Computed values

crystal & space group & theory & remark & E$_{mix}$ (ref. BaSnO$_3$ and BaSnS$_3$, both Pm-3m) [meV atom⁻¹] \\
\hline
SnBaSO$_2$ & No. 123 & PBEsol & doubtful: the cell and its end members may not have kept one structure & 180.9 \\
Sn$_2$Ba$_2$S$_5$O & No. 139 & SevenNet-l3i5 (machine-learned potential) & doubtful: the cell and its end members may not have kept one structure & 38.62 \\